| crystal | space group | case | functional | result |
|---|---|---|---|---|
| Sc2Hf2Mn6NiAl | P-3m1 | - | r²SCAN | magnetic moment per atom 0.0 Bohr magnetons per atom |
| BiTeS4 | No. 1 | - | r2SCAN+rVV10 | volume 28 Å3/atom |
| Ho2OsAl3 | P63/mmc | - | r²SCAN | volume 19 Å3/atom |
| Co2Au2Se5 | P21/m | - | r2SCAN+rVV10 | volume 20 Å3/atom |
| La2NbAg | No. 129 | - | r²SCAN | mass per unit volume 6.96 g/cm^3; E_compound − E_competing phases 112 meV atom⁻¹; cohesion energy 4.31 eV/atom; DOS(EF) 0.95 per eV per atom |
| ZnAl2B2ON4 | P21 | - | r²SCAN | volume 10 Å3/atom |
| NaLa2Ta3O11 | No. 201 | along: 1 0 0 | r²SCAN | ideal strength in ⟨100⟩ tension 23.1 GPa; tensile strain at maximum stress 20 % |
| Zn3O2(CO3) | No. 5 | NM calculation | r2SCAN+rVV10 | heat of formation -1.5 eV/atom |